Computed values

[DFT (r2SCAN)] Li7NpO6 in R3: conduction-band effective mass parallel to the ab plane = 31 mₑ, me* along c = 23 mₑ
[r2SCAN+U] rhombohedral cesium magnesium neptunium fluoride Cs2Mg3NpF12 in R-3m: mean Bader effective charge QB of Cs = 0.94 e, mean Bader effective charge QB of Mg = 1.79 e, mean Bader effective charge QB of Np = 2.82 e, mean Bader effective charge QB of F = -0.84 e